Calculated properties

crystal & system & functional & remark & result \\
\hline
bare TiN(100) slab & reaction C4H10O3P* + H2O → BuPO3H2 + OH* at a full inhibitor layer of butylphosphonic acid (bound by BuPO3H2 → PC4H10O3* + ½ H2; 5.6 per nm²), 1.78 nm² cell & RPBE//r2SCAN+rVV10 & r2SCAN+rVV10 missed its lab check on layers' densities and losses; a higher saddle may lie on the way; its electronic state is in doubt & activation barrier (from the adsorbed state) 2.29 eV \\
a-HfO$_2$ (6.7 OH/nm²) & HfCl4 adsorbed on a full inhibitor layer of pivalic acid (bound by tBuCOOH + OH* → C5H9O2* + H2O; 3.3 per nm²), less one molecule per cell,, 1.19 nm² cell & r2SCAN+rVV10 & one patch of a glass that a learned potential made & shortest distance from the molecule's Cl to the surface's Hf 2.81 Å; shortest distance from the molecule's Hf to the surface's O 2.10 Å; height of the precursor's Hf above the undisturbed layer's top heavy atom -2.9 Å; net Bader charge of the adsorbed molecule -0.07 e \\